Calculated properties

PBE0-D3(BJ)/SMD//B3LYP-D4 gives the aqueous cleavage of the Si-H bond of Si(AsH2)(SiH3)(OH)-H (a cluster model of silicon with arsenic) by OH⁻ (3 further explicit waters, etchant at 1 mol/L, associative path) (remark: this method missed its lab check) a reactant-complex free energy at 25 °C, referenced to the free reactants of -14.9 kJ/mol, a Gibbs free energy of the first transition state (Si-O bond formation) relative to the separated reactants at 25 °C of 41.5 kJ/mol, a free-energy difference at 25 °C (first intermediate, an adduct, minus separated reactants) of 1.9 kJ/mol, a ΔG(isolated reactants → transition state 2) for cleavage of the Si–H bond at 25 °C of 45.9 kJ/mol, a Gibbs free energy of the second intermediate (bond cleaved, new group on the central atom) relative to the separated reactants at 25 °C of 17.8 kJ/mol and a product-complex free energy at 25 °C, referenced to the free reactants of -81.0 kJ/mol.
HSE06 on r2SCAN geometries predicts that an O atom (bonded to 4 In at 2.10 to 2.32 Å) in amorphous phase of In-Ga-Zn-O with 3:1:2 cation stoichiometry (defect-free, quenched sample 7) (remark: such values missed their lab check; a learned potential made the glass; the sign means little, as η is near 1) has a ¹⁷O QCC (C_Q) of -1.87 MHz.
binary-encounter-Bethe (BEB) theory on Hartree-Fock orbitals with an ωB97M-V threshold gives gaseous SbO2 (name: antimony dioxide) (remark: not checked against measurements) a total ionisation cross section σ_ion for 12 eV electrons of 0.151 Å², a total ionisation cross section σ_ion for 15 eV electrons of 0.687 Å², a total ionisation cross section σ_ion for 20 eV electrons of 1.90 Å², a total ionisation cross section σ_ion for 30 eV electrons of 3.84 Å², a total ionisation cross section σ_ion for 50 eV electrons of 5.51 Å² and a total ionisation cross section σ_ion for 70 eV electrons of 5.98 Å².
PBE0-D3(BJ)//ωB97X-D3(BJ) predicts that gaseous IO (name: iodine monoxide) (remark: not checked against measurements) has a VIE of 9.80 eV, an electron affinity (vertical) of 2.17 eV, an adiabatic electron affinity (AEA) of 2.22 eV and a vertical photodetachment energy of the anion of 2.25 eV.
HSE06 on r2SCAN geometries gives substitutional B on the C site at the Si core of the basal 90° Shockley partial dislocation in silicon carbide [P6_3mc, hexagonal] (4H polytype, Burgers vector 1/3⟨1-100⟩, line along ⟨11-20⟩, glide plane (0001), core structure: glide set, with the single-period reconstruction, one defect per 12.3 Å of line) (remark: not checked against measurements) a lowest-formation-energy charge state in the dislocation core, EF at midgap of -1 e, a lowest-formation-energy charge state in the bulk crystal, EF at midgap of -1 e, a core-site defect level (+1/-1) above bulk Ev of 1.54 eV, an ε(+1/0) − E_VBM in the bulk of 0.01 eV and an ε(0/-1) − E_VBM in the bulk of 0.59 eV.
RPBE//r2SCAN+rVV10 gives the etch step CH3F(g) → CH3 (on 1 O) + F (on 2 Hf) (CH3F breaking its C-F bond) on bare monoclinic HfO2(001) (1.06 nm² cell) (remark: not checked against measurements; the surface is metastable, as it has a lower form) an energy of adsorption before the reaction step (negative if bound) of -0.11 eV and an E(product) − E(separated reactants) of -1.61 eV.
DD-r2SCAN predicts that a Na_C center in carbon [Fd-3m, cubic] (in its lowest form at each charge) (remark: the spin is unsure) has a transition level ε(0/-) measured from the VBM of 3.45 eV, a ∂(ε(0/-1) − E_VBM)/∂P of 1 meV/GPa and a shift per unit pressure of the (0/-1) trap depth measured from the conduction band edge, EC − ET of 4 meV/GPa.
r2SCAN + T-matrix predicts that a Ni_i center in zinc blende Ge0.5Si0.5 (ordered model, neutral) (remark: not checked against measurements; the real, disordered material conducts heat much less well; rough, as an atom is too loosely held to be harmonic) has a phonon-scattering resonance frequency f_res of 1.7 THz.
PBEsol on r2SCAN geometries gives interstitial molybdenum (Mo_i) diffusion in N2 Ta1 Ti1 [I4_1/amd, tetragonal] (an ordered alloy) (remark: not checked against measurements) an activation energy for migration in the [100] direction of 1.05 eV, a barrier to long-range 3D migration of 1.05 eV and a highest saddle-point energy along the Mo diffusion path relative to bulk Mo of 10.02 eV.
ωB97X-D3(BJ) gives gaseous La(NH2)2⁺ (singlet, cation of: diamidolanthanum) a zero-point energy EZP of 1.324 eV, a lowest normal-mode frequency (harmonic) of 119 1/cm and a largest harmonic wavenumber of 3580 1/cm.
DFT-r2SCAN predicts that the (-5 9 -4)/(-18 7 11) asymmetric tilt grain boundary with a 56.4° misorientation about [111] in fcc Rh (remark: not checked against measurements; may depend on the cell's size) has a grain boundary energy of 1.28 J m-2.
DFT-r2SCAN gives Ga-site-doped GaN (P63mc, [Zn]/([Zn]+[Ga]) = 2.78%, N_Zn = 1.2×10²¹ cm⁻³) (periodic array of neutral dopants, at the undoped r2SCAN lattice) (remark: the same calculation in HSE06 missed its lab check) a relative change in the optical effective mass due to spin-orbit coupling for the undoped host at the same hole density in the rigid-band approximation of 0.0 %.
rev-vdW-DF2//r2SCAN+rVV10 gives CF3COOH adsorbed on Ru (0001), bare (1.01 nm² cell) (remark: this method missed its lab check on desorption) an E_ads of the molecule (negative = bound) of -1.08 eV.
HSE06 (relaxed in HSE06) + transition-state theory with r2SCAN prefactors predicts that interstitial H in amorphous In-Ga-Zn oxide (In:Ga:Zn = 3:1:1) (168-atom sample no. 2) (remark: a learned potential made the glass; the activation energy is too high, to judge by measurements; the highest saddle's energy is only estimated) has a log10(D [cm²/s]) (q = +1, T = 100 °C) of -18.3, a log10(D [cm²/s]) (q = +1, T = 200 °C) of -14.5, a log10(D [cm²/s]) (q = +1, T = 300 °C) of -12.2 and a log10(D [cm²/s]) (q = +1, T = 400 °C) of -10.5.
PBE0-D3(BJ)//ωB97X-D3(BJ) predicts that the gas-phase dissociative electron attachment e⁻ + AlMe2(OAc) → AlMe2⁻ + OAc (remark: not checked against measurements) has a reaction threshold energy from thermochemistry at 0 K of 4.94 eV.
DFT-r2SCAN gives an O atom (bonded to 2 In and 2 Zn; 3.99 Å from the defect) at interstitial H (charge +1; as a hydroxyl; nearest metals Zn at 2.3 Å, In at 2.5 Å, Zn at 2.7 Å, Zn at 2.7 Å and Zn at 2.8 Å) in amorphous In-Zn oxide (In:Zn = 1:3) (remark: such values missed their lab check; a learned potential made the glass; includes a lasting rearrangement of the glass) a ¹⁷O QCC (C_Q) of 3.34 MHz and a ηQ of 0.38.